Al-terminated Al3Ta(110) slab carrying adsorbed Al(CH3CH(CH2)CH3)F2 by detailed balance with unit sticking on r2SCAN+rVV10//rev-vdW-DF2 (remark: the same calculation in rev-vdW-DF2 missed its lab check on binding energies) → log10 of the desorption rate constant in s⁻¹ (200 °C) -8.2, log10 of the desorption rate constant in s⁻¹ (300 °C) -3.6, log10 of the desorption rate constant in s⁻¹ (400 °C) -0.4
F atom adsorbed on the Al-terminated Al3Ti(110) surface by detailed balance with unit sticking on rev-vdW-DF2 (remark: this method missed its lab check on binding energies) → log10 of the desorption rate constant in s⁻¹ (200 °C) -42.4, log10 of the desorption rate constant in s⁻¹ (300 °C) -32.5, log10 of the desorption rate constant in s⁻¹ (400 °C) -25.5
N2 adsorbed on Si-terminated t-WSi2(112) by detailed balance with unit sticking on optB88-vdW//rev-vdW-DF2 (remark: the same calculation in rev-vdW-DF2 missed its lab check on binding energies) → log10 of the desorption rate constant in s⁻¹ (200 °C) 11.7, log10 of the desorption rate constant in s⁻¹ (300 °C) 11.9, log10 of the desorption rate constant in s⁻¹ (400 °C) 11.9
Al(N(CH3)2)2Cp adsorbed on Al/Co-terminated CoAl(110) by detailed balance with unit sticking on optB88-vdW//rev-vdW-DF2 (remark: the same calculation in rev-vdW-DF2 missed its lab check on binding energies; the program warned about an electronic state) → log10 of the desorption rate constant in s⁻¹ (200 °C) -12.7, log10 of the desorption rate constant in s⁻¹ (300 °C) -6.8, log10 of the desorption rate constant in s⁻¹ (400 °C) -2.6
MoOF2/Mo(321) adsorption system by detailed balance with unit sticking on rev-vdW-DF2 (remark: this method missed its lab check on binding energies; some starts fell apart, so it may be short-lived) → log10 of the desorption rate constant in s⁻¹ (200 °C) -38.9, log10 of the desorption rate constant in s⁻¹ (300 °C) -28.8, log10 of the desorption rate constant in s⁻¹ (400 °C) -21.8
WOF3/W(110) adsorption system by detailed balance with unit sticking on rev-vdW-DF2 (remark: this method missed its lab check on binding energies) → log10 of the desorption rate constant in s⁻¹ (200 °C) -29.0, log10 of the desorption rate constant in s⁻¹ (300 °C) -20.6, log10 of the desorption rate constant in s⁻¹ (400 °C) -14.8
HCN adsorbed on Si-terminated ZrSi2(021) (axes c < a < b) by detailed balance with unit sticking on RPBE//rev-vdW-DF2 (remark: the same calculation in rev-vdW-DF2 missed its lab check on binding energies) → log10 of the desorption rate constant in s⁻¹ (200 °C) 7.6, log10 of the desorption rate constant in s⁻¹ (300 °C) 9.3, log10 of the desorption rate constant in s⁻¹ (400 °C) 10.4
Al(CH3)3 on Al/Sc-terminated Al3Sc(111) by detailed balance with unit sticking on rev-vdW-DF2 (remark: this method missed its lab check on binding energies) → log10 of the desorption rate constant in s⁻¹ (200 °C) 6.8, log10 of the desorption rate constant in s⁻¹ (300 °C) 8.6, log10 of the desorption rate constant in s⁻¹ (400 °C) 9.9
CH3OH adsorbed on Si-terminated t-MoSi2(112) by detailed balance with unit sticking on r2SCAN+rVV10//rev-vdW-DF2 (remark: the same calculation in rev-vdW-DF2 missed its lab check on binding energies) → log10 of the desorption rate constant in s⁻¹ (200 °C) 8.1, log10 of the desorption rate constant in s⁻¹ (300 °C) 9.5, log10 of the desorption rate constant in s⁻¹ (400 °C) 10.4
Ni(acac)2 adsorbed on Ni/Si-terminated NiSi(111), acac: acetylacetonate by detailed balance with unit sticking on rev-vdW-DF2 (remark: this method missed its lab check on binding energies; an adsorbed state has a lower form, perhaps behind a barrier) → log10 of the desorption rate constant in s⁻¹ (200 °C) -6.0, log10 of the desorption rate constant in s⁻¹ (300 °C) -1.5, log10 of the desorption rate constant in s⁻¹ (400 °C) 1.7
SiH3CH3 adsorbed on Si-terminated MnP-type RhSi(011) (axes b < a < c) by detailed balance with unit sticking on optB88-vdW//rev-vdW-DF2 (remark: the same calculation in rev-vdW-DF2 missed its lab check on binding energies) → log10 of the desorption rate constant in s⁻¹ (200 °C) 11.1, log10 of the desorption rate constant in s⁻¹ (300 °C) 11.8, log10 of the desorption rate constant in s⁻¹ (400 °C) 12.3
Al(CH3CH(CH2)CH3)2(dmap) adsorbed on Al-terminated θ-CuAl2(001), dmap: 1-dimethylamino-2-propoxide by detailed balance with unit sticking on r2SCAN+rVV10//rev-vdW-DF2 (remark: the same calculation in rev-vdW-DF2 missed its lab check on binding energies) → log10 of the desorption rate constant in s⁻¹ (200 °C) 1.3, log10 of the desorption rate constant in s⁻¹ (300 °C) 4.4, log10 of the desorption rate constant in s⁻¹ (400 °C) 6.5
Ir(CH2CHCH2)(CO)3 adspecies on the Si-terminated (011) surface of IrSi (cell axes b < a < c) by detailed balance with unit sticking on r2SCAN+rVV10//rev-vdW-DF2 (remark: the same calculation in rev-vdW-DF2 missed its lab check on binding energies) → log10 of the desorption rate constant in s⁻¹ (200 °C) -16.4, log10 of the desorption rate constant in s⁻¹ (300 °C) -10.0, log10 of the desorption rate constant in s⁻¹ (400 °C) -5.5
HCHO/Rh(211) adsorption system by detailed balance with unit sticking on optB88-vdW//rev-vdW-DF2 (remark: the same calculation in rev-vdW-DF2 missed its lab check on binding energies) → log10 of the desorption rate constant in s⁻¹ (200 °C) 2.1, log10 of the desorption rate constant in s⁻¹ (300 °C) 4.5, log10 of the desorption rate constant in s⁻¹ (400 °C) 6.3
CH3I on Al/Ir-terminated IrAl(110) by detailed balance with unit sticking on RPBE//rev-vdW-DF2 (remark: the same calculation in rev-vdW-DF2 missed its lab check on binding energies) → log10 of the desorption rate constant in s⁻¹ (200 °C) 13.2, log10 of the desorption rate constant in s⁻¹ (300 °C) 13.5, log10 of the desorption rate constant in s⁻¹ (400 °C) 13.6
SiCl2I2 adsorbed on Si-terminated TaSi2(10-12) by detailed balance with unit sticking on rev-vdW-DF2 (remark: this method missed its lab check on binding energies) → log10 of the desorption rate constant in s⁻¹ (200 °C) 11.4, log10 of the desorption rate constant in s⁻¹ (300 °C) 12.3, log10 of the desorption rate constant in s⁻¹ (400 °C) 12.9
BH2OCH(CH2N(CH3)2)(CH3) surface species on copper (111) by detailed balance with unit sticking on optB88-vdW//rev-vdW-DF2 (remark: the same calculation in rev-vdW-DF2 missed its lab check on binding energies) → log10 of the desorption rate constant in s⁻¹ (200 °C) 10.4, log10 of the desorption rate constant in s⁻¹ (300 °C) 11.6, log10 of the desorption rate constant in s⁻¹ (400 °C) 12.4
surface-bound Al(N(CH3)2)Cl2 on the (110) facet of gamma-phase TiAl terminated by aluminum atoms by detailed balance with unit sticking on rev-vdW-DF2 (remark: this method missed its lab check on binding energies) → log10 of the desorption rate constant in s⁻¹ (200 °C) -7.0, log10 of the desorption rate constant in s⁻¹ (300 °C) -2.7, log10 of the desorption rate constant in s⁻¹ (400 °C) 0.4
SiClF3 adsorbed on Si-terminated PtSi(011) (axes b < a < c) by detailed balance with unit sticking on r2SCAN+rVV10//rev-vdW-DF2 (remark: the same calculation in rev-vdW-DF2 missed its lab check on binding energies) → log10 of the desorption rate constant in s⁻¹ (200 °C) 12.8, log10 of the desorption rate constant in s⁻¹ (300 °C) 13.2, log10 of the desorption rate constant in s⁻¹ (400 °C) 13.4
SiCl4 adsorbed on Si/Ti-terminated C54-TiSi2(131) (axes a < b < c) by detailed balance with unit sticking on optB88-vdW//rev-vdW-DF2 (remark: the same calculation in rev-vdW-DF2 missed its lab check on binding energies) → log10 of the desorption rate constant in s⁻¹ (200 °C) 6.9, log10 of the desorption rate constant in s⁻¹ (300 °C) 8.4, log10 of the desorption rate constant in s⁻¹ (400 °C) 9.4
dmbd adsorbed on Ru(0001), dmbd: 2,3-dimethylbutadiene by detailed balance with unit sticking on RPBE//rev-vdW-DF2 (remark: the same calculation in rev-vdW-DF2 missed its lab check on binding energies) → log10 of the desorption rate constant in s⁻¹ (200 °C) 10.8, log10 of the desorption rate constant in s⁻¹ (300 °C) 12.2, log10 of the desorption rate constant in s⁻¹ (400 °C) 13.1
Mo2N(001) slab (β phase, Mo/N termination) with NO adsorbed by detailed balance with unit sticking on RPBE//rev-vdW-DF2 (remark: the same calculation in rev-vdW-DF2 missed its lab check on binding energies) → log10 of the desorption rate constant in s⁻¹ (200 °C) -12.2, log10 of the desorption rate constant in s⁻¹ (300 °C) -7.1, log10 of the desorption rate constant in s⁻¹ (400 °C) -3.5
CH3I/CoSi2(111) (Si-terminated) by detailed balance with unit sticking on rev-vdW-DF2 (remark: this method missed its lab check on binding energies) → log10 of the desorption rate constant in s⁻¹ (200 °C) 10.9, log10 of the desorption rate constant in s⁻¹ (300 °C) 11.6, log10 of the desorption rate constant in s⁻¹ (400 °C) 12.0
Al(N(CH3)2)2(acac) adsorbed on Al-terminated RuAl(100), acac: acetylacetonate by detailed balance with unit sticking on RPBE//rev-vdW-DF2 (remark: the same calculation in rev-vdW-DF2 missed its lab check on binding energies) → log10 of the desorption rate constant in s⁻¹ (200 °C) 10.1, log10 of the desorption rate constant in s⁻¹ (300 °C) 12.1, log10 of the desorption rate constant in s⁻¹ (400 °C) 13.5